DFT results

Crystal	System	Theory	Remark	Result
InGaZnO4 in the amorphous state	In atom (bonded to 6 O at 2.09 to 2.51 Å), undefected host, quenched structure no. 8	LAK on r2SCAN geometries	such values missed their lab check, which had only other elements; a learned potential made the glass	¹¹⁵In quadrupolar coupling constant C_Q -269 MHz
a-In–Ga–Zn–O with cation ratio In:Ga:Zn = 2:1:1	In atom (bonded to 5 O and 1 H; to 5 O without the defect; 1.82 Å from the defect) at an O vacancy holding one H (charge +1; as H on metal; the missing O was bonded to 1 In, 1 Ga and 2 Zn; nearest metals In at 1.9 Å, Zn at 2.0 Å, Zn at 2.1 Å, Ga at 2.2 Å and Ga at 3.6 Å)	r2SCAN	such values missed their lab check, which had only other elements; a learned potential made the glass	¹¹⁵In quadrupolar coupling constant C_Q -299 MHz; η_Q 0.09
amorphous In-Ga-O with In:Ga = 3:1	In atom (bonded to 6 O; 3.98 Å from the defect) at an O vacancy (charge 0; the missing O was bonded to 3 In and 1 Ga; nearest metals In at 1.9 Å, In at 2.2 Å, In at 2.5 Å, Ga at 3.1 Å and Ga at 3.5 Å)	r2SCAN	such values missed their lab check, which had only other elements; a learned potential made the glass; it may ionize in a larger cell; includes a lasting rearrangement of the glass; the sign means little, as η is near 1	¹¹⁵In quadrupolar coupling constant C_Q 177 MHz; η_Q 1
amorphous In-Ga-Zn oxide (In:Ga:Zn = 4:2:3)	In atom (bonded to 6 O; 3.70 Å from the defect) at an O vacancy holding one H (charge -1; as H on metal; the missing O was bonded to 2 In and 1 Ga; nearest metals Ga at 1.7 Å, In at 2.1 Å, Zn at 2.7 Å, In at 3.4 Å and Zn at 3.5 Å)	LAK on r2SCAN geometries	such values missed their lab check, which had only other elements; a learned potential made the glass; it may ionize in a larger cell; metals trap two of the electrons, and in HSE06 such forms are almost never as stable as charge +1; includes a lasting rearrangement of the glass	¹¹⁵In quadrupolar coupling constant C_Q -159 MHz
a-In–Ga–Zn–O with cation ratio In:Ga:Zn = 3:1:1	In atom (bonded to 5 O; to 6 O without the defect; 2.19 Å from the defect) at an O vacancy (charge +2; the missing O was bonded to 3 In; nearest metals In at 2.1 Å, In at 2.2 Å, In at 2.3 Å, In at 3.2 Å and In at 3.3 Å)	LAK on r2SCAN geometries	such values missed their lab check, which had only other elements; a learned potential made the glass	¹¹⁵In quadrupolar coupling constant C_Q -248 MHz
In2O3 in the amorphous state	In atom (bonded to 6 O at 2.07 to 2.28 Å) (the higher in coupling of 2 such), undefected host, quenched structure no. 2	HSE06 on r2SCAN geometries	such values missed their lab check, which had only other elements; a learned potential made the glass	¹¹⁵In quadrupolar coupling constant C_Q 185 MHz
a-In–Ga–Zn–O with cation ratio In:Ga:Zn = 5:1:3	In atom (with a share of the trapped electrons; neighbours O at 2.10, 2.23 and 2.26 Å; nearest metal Zn at 2.55 Å; 2.17 Å from the defect) at an O vacancy holding one H (charge -1; as H on metal; the missing O was bonded to 2 In, 1 Ga and 1 Zn; nearest metals Ga at 2.0 Å, In at 2.2 Å, In at 2.2 Å, Zn at 2.3 Å and In at 3.4 Å)	HSE06 on r2SCAN geometries	such values missed their lab check, which had only other elements; a learned potential made the glass; it may ionize in a larger cell; metals trap two of the electrons, and in HSE06 such forms are almost never as stable as charge +1	¹¹⁵In quadrupolar coupling constant C_Q -443 MHz; η_Q 0.41
a-In–Ga–Zn–O with cation ratio In:Ga:Zn = 4:1:1	In atom (bonded to 5 O; 3.65 Å from the defect) at interstitial H (charge -1; as a hydroxyl; nearest metals In at 2.4 Å, Zn at 2.5 Å, In at 2.5 Å, In at 2.8 Å and In at 2.9 Å)	LAK on r2SCAN geometries	such values missed their lab check, which had only other elements; a learned potential made the glass; metals trap two of the electrons, and in HSE06 such forms are almost never as stable as charge +1; includes a lasting rearrangement of the glass	¹¹⁵In quadrupolar coupling constant C_Q 246 MHz